Simulation summary

- the aqueous cleavage of the Si-N bond of Si(OH)3-N(SiH3)2 (a cluster model of silicon nitride) by acid hydrolysis with H3O⁺, 3 further explicit waters, etchant at 1 mol/L, associative path: PBE0-D3(BJ)/SMD//B3LYP-D4 (remark: this method missed its lab check; ωB97M-V's Si-N barriers are far below those from measured etch rates) Δ‡G at 25 °C (greatest increase from the reactants or any preceding local minimum) 74.0 kJ mol⁻¹, decadic logarithm of the Eyring–Polanyi rate per bond in s⁻¹ at 25 °C with etchant at 1 mol dm⁻³ -0.2
- SiGe oxide etching by aqueous HF plus H3O⁺ (cluster Ge(OH)2F-OSiH3, Ge-O bond broken), with 3 extra waters treated explicitly, 1 mol L⁻¹ preassembled etchant, via an associative path other than the lowest path identified: LC-ωPBE-D3(BJ)/SMD//B3LYP-D4 (remark: this method missed its lab check) Δ‡G at 25 °C (greatest increase from the reactants or any preceding local minimum) 46.2 kJ mol⁻¹
- Si-Si bond oxidation by Cl2 in water (silicon cluster model Si(SiH3)2(OH)-SiH3), extra explicit H2O: 3, etchant: 1 mol/L, mechanism: one-step oxidation: ωB97M-V/SMD//B3LYP-D4 (remark: this method missed its lab check) Δ‡G at 25 °C (greatest increase from the reactants or any preceding local minimum) 73.1 kJ mol⁻¹, decadic logarithm of the Eyring–Polanyi rate per bond in s⁻¹ at 25 °C with etchant at 1 mol dm⁻³ 0.0, log10 of the dilute-limit bimolecular TST rate constant per bond in M⁻¹ s⁻¹ at 25 °C 0.0
- aqueous cleavage of the Si-Cl bond of Si(OSiH3)3-Cl (a cluster model of SiO2 with leftover Cl) by water, pure water, 3 explicit water molecules added, direct reaction, no adduct formed: r2SCAN-D4/SMD//B3LYP-D4 (remark: this method missed its lab check) Δ‡G at 25 °C (greatest increase from the reactants or any preceding local minimum) 48.0 kJ mol⁻¹, log₁₀(k_TST/s⁻¹) per bond (pure H₂O, 25 °C) 4.4
- aqueous cleavage of the As-O bond of As(OH)2-OAs(OH)2 (a cluster model of the native oxide of a III-V compound of As) by F⁻, 1 M etchant, 3 more waters treated explicitly, associative channel: PBE0-D3(BJ)/SMD//B3LYP-D4 (remark: this method missed its lab check) Δ‡G at 25 °C (greatest increase from the reactants or any preceding local minimum) 62.0 kJ mol⁻¹, decadic logarithm of the Eyring–Polanyi rate per bond in s⁻¹ at 25 °C with etchant at 1 mol dm⁻³ 1.9
- aqueous cleavage of the Si-N bond of SiH2(NH2)-NHSiH3 (a cluster model of hydrogen-rich nitride or polysilazane) by F⁻, 1 M etchant, 3 more waters treated explicitly, associative channel: LC-ωPBE-D3(BJ)/SMD//B3LYP-D4 (remark: this method missed its lab check; ωB97M-V's Si-N barriers are far below those from measured etch rates) Δ‡G at 25 °C (greatest increase from the reactants or any preceding local minimum) 76.6 kJ mol⁻¹, decadic logarithm of the Eyring–Polanyi rate per bond in s⁻¹ at 25 °C with etchant at 1 mol dm⁻³ -0.6
- the aqueous cleavage of the Si-O bond of Si(OH)F2-OSiH3 (a cluster model of SiO2) by acetic acid, 3 further explicit waters, etchant at 1 mol/L, an alternative to the lowest path found, associative path: ωB97M-V/C-PCM//B3LYP-D4 (remark: this method missed its lab check) Δ‡G at 25 °C (greatest increase from the reactants or any preceding local minimum) 86.8 kJ mol⁻¹
- the aqueous cleavage of the B-F bond of [B(OH)2F-F]⁻ by acid hydrolysis with H3O⁺, 3 further explicit waters, etchant at 1 mol/L, dissociative path: LC-ωPBE-D3(BJ)/SMD//B3LYP-D4 (remark: this method missed its lab check) Δ‡G at 25 °C (greatest increase from the reactants or any preceding local minimum) 57.0 kJ mol⁻¹, decadic logarithm of the Eyring–Polanyi rate per bond in s⁻¹ at 25 °C with etchant at 1 mol dm⁻³ 2.8
- the aqueous cleavage of the Si-N bond of Si(CH3)2(NH2)-NHSiH3 (a cluster model of SiCN) by HF2⁻, 3 further explicit waters, etchant at 1 mol/L, an alternative to the lowest path found, associative path: LC-ωPBE-D3(BJ)/SMD//B3LYP-D4 (remark: this method missed its lab check; ωB97M-V's Si-N barriers are far below those from measured etch rates) Δ‡G at 25 °C (greatest increase from the reactants or any preceding local minimum) 83.3 kJ mol⁻¹
- the aqueous cleavage of the Si-Si bond of SiH2(OH)-Si(OH)3 (a cluster model of silicon) by HF2⁻, 3 further explicit waters, etchant at 1 mol/L, an alternative to the lowest path found, associative path: ωB97M-V/C-PCM//B3LYP-D4 (remark: this method missed its lab check) Δ‡G at 25 °C (greatest increase from the reactants or any preceding local minimum) 72.1 kJ mol⁻¹
- aqueous cleavage of the Si-O bond of Si(OSi(OH)3)2(OH)-OSi(OH)3 (a cluster model of SiO2) by HF with H3O⁺, microsolvated by 3 additional H2O, c(preassociated etchant) = 1 mol/L, associative path: LC-ωPBE-D3(BJ)/SMD//B3LYP-D4 (remark: this method missed its lab check) Δ‡G at 25 °C (greatest increase from the reactants or any preceding local minimum) 68.7 kJ mol⁻¹, log10 of the per-bond transition state theory rate in s⁻¹ at 25 °C with 1 M preformed etchant complex 0.8
- aqueous Si(OSiH3)(OH)2-OSiH3 + H3PO4 reaction (Si–O cleavage, SiO2 cluster model), 1 M etchant, 3 more waters treated explicitly, associative channel: r2SCAN-D4/SMD//B3LYP-D4 (remark: this method missed its lab check) Δ‡G at 25 °C (greatest increase from the reactants or any preceding local minimum) 61.3 kJ mol⁻¹, decadic logarithm of the Eyring–Polanyi rate per bond in s⁻¹ at 25 °C with etchant at 1 mol dm⁻³ 2.0
- aqueous NbO(OH)2-ONbO(OH)2 + HF reaction (Nb–O cleavage, Nb2O5 cluster model), plus 3 explicit H2O, etchant conc. 1 M, route beginning with attachment of the incoming group to the metal: ωB97M-V/SMD//B3LYP-D4 (remark: this method missed its lab check; a lower path may exist; the metal has fewer neighbors than in many solids, so may react far more easily than its film; the metal may hold too few waters; ωB97M-V's barriers on metals are below measured ones; forms with a further bridge, which can be much lower, were left out) Gibbs energy of activation at 25 °C taken as the largest increase from the reactants or any preceding minimum on or off the reaction path 74.5 kJ mol⁻¹, decadic logarithm of the Eyring–Polanyi rate per bond in s⁻¹ at 25 °C with etchant at 1 mol dm⁻³ -0.3
- aqueous cleavage of the Si-O bond of Si(CH3)2(CH2OC(O)(C(CH3)(=CH2)))-OCH2CH3 by acid hydrolysis with H3O⁺, 1 M etchant, 3 more waters treated explicitly, associative channel: LC-ωPBE-D3(BJ)/SMD//B3LYP-D4 (remark: this method missed its lab check) Δ‡G at 25 °C (greatest increase from the reactants or any preceding local minimum) 69.2 kJ mol⁻¹, decadic logarithm of the Eyring–Polanyi rate per bond in s⁻¹ at 25 °C with etchant at 1 mol dm⁻³ 0.7
- cleavage of the SiF-Si bond beneath the dimer of the H-capped Si9 cage model of Si(100) by HF2⁻ in water, 1 M etchant, 3 more waters treated explicitly, associative channel: ωB97M-V/C-PCM//B3LYP-D4 (remark: this method missed its lab check; rough, as its top isn't a saddle; B3LYP-D4 and ωB97M-V disagree, so the saddle may be misplaced) Δ‡G at 25 °C (greatest increase from the reactants or any preceding local minimum) 67.2 kJ mol⁻¹, decadic logarithm of the Eyring–Polanyi rate per bond in s⁻¹ at 25 °C with etchant at 1 mol dm⁻³ 1.0
- aqueous cleavage of the In-O bond of In(OH)2(H2O)-OZn(OH)(H2O)2 (a cluster model of an oxide of In, Ga, Zn or Sn, such as IGZO or ITO) by oxalic acid, plus 3 explicit H2O, etchant conc. 1 M, route beginning with attachment of the incoming group to the metal: ωB97M-V/SMD//B3LYP-D4 (remark: this method missed its lab check; the metal has fewer neighbors than in many solids, so may react far more easily than its film; the metal may hold too few waters; ωB97M-V's barriers on metals are below measured ones; forms with a further bridge, which can be much lower, were left out) Δ‡G at 25 °C (greatest increase from the reactants or any preceding local minimum) 43.6 kJ mol⁻¹, decadic logarithm of the Eyring–Polanyi rate per bond in s⁻¹ at 25 °C with etchant at 1 mol dm⁻³ 5.2